A neutral In-on-Ba antisite (site 2 of 2) in Ba3In2WO9 (P-3m1) (45-atom cell, from the pure elements) was studied in r²SCAN+rVV10, where its energy of formation equals 5.19 eV.
Va_Nb× (site 1 of 4) in Nb₂TaCN₂ (P3m1) (pure-element reservoirs, 48-atom supercell) was studied in r²SCAN-L (remark: doubtful: it includes the strain energy of another functional's geometry), where its energy of formation equals 3.42 eV.
Va_Te× (site 4 of 5) in lanthanum bismuth telluride La₄BiTe₇ (P4̄m2) (pure-element reservoirs, 24-atom supercell) was studied in DFT (r2SCAN), where its energy of formation equals 3.66 eV.
Within r²SCAN+rVV10+SOC, Va_Ru× in Sc₄RuInGa₂ intermetallic (R3̄m) (pure-element reservoirs, 32-atom supercell) is found to have an energy of formation of 1.45 eV.
Va_Ba× in barium iron carbide BaFe₂C₂ (I4/mmm) (pure-element reservoirs, 25-atom supercell) was studied in DFT (r2SCAN) (remark: doubtful: it includes the strain energy of another functional's geometry), where its energy of formation equals 1.27 eV.
Within SCAN, a neutral Ga vacancy in Mg2Ir2Ga (P4/mbm) (40-atom cell, from the pure elements) (remark: doubtful: it includes the strain energy of another functional's geometry) is found to have an energy of formation of 4.38 eV.
A neutral Mg vacancy (next to 4 Ga and 8 Mg) in Mg2Ga (R32) (24-atom cell, Ga-rich) was studied in DFT (r2SCAN), where its energy of formation equals 0.63 eV.
Within mBEEF, a neutral N vacancy (site 2 of 2) in In3NP2 (P3m1) (36-atom cell, from the pure elements) (remark: doubtful: it includes the strain energy of another functional's geometry) is found to have an energy of formation of 0.57 eV.